| Crystal | Case | Method | Remark | Change in ionisation energy from the bare film (from the bulk band edge, mean of both faces) [eV] |
|---|---|---|---|---|
| free-standing (001) slab of monoclinic (P21/c) Hf0.5Zr0.5O2 with 4 cation layers | alternating Hf/Zr layers, coverage of 2 H2O per 27 Å² surface cell on each side | one-shot HSE06 on r²SCAN+rVV10 orbitals and geometries | not checked against measurements; sensitive to the arrangement of H | -1.38 |
| freestanding HfO2 membrane with (110) faces and 6 cation layers, derived from the tetragonal P42/nmc polymorph | indexed in a 3.6 × 3.6 × 5.2 Å basis, double-sided H2O adsorption, 1 per side per 26 Å² cell | HSE06 on r²SCAN+rVV10 geometries | not checked against measurements; it may have no barrier to the lower form; the bare film was held to its symmetry; sensitive to the arrangement of H; only metastable | -0.99 |
| a free-standing (201) film of 8 cation layers cut from antipolar orthorhombic (Pbca) ZrO2 | indexed on a 10.1 × 5.3 × 5.1 Å cell, with 3 H2O taken up on each face per 75 Å² cell | one-shot HSE06 on r²SCAN+rVV10 orbitals and geometries | not checked against measurements; sensitive to the arrangement of H | 0.38 |
| a free-standing (001) film of 6 cation layers cut from brookite (Pbca) TiO2 | indexed on a 9.2 × 5.4 × 5.1 Å cell, with 5 H2O taken up on each face per 50 Å² cell | one-shot HSE06 on r²SCAN+rVV10 orbitals and geometries | not checked against measurements; some molecules are loosely bound and turn easily; sensitive to the arrangement of H | -1.12 |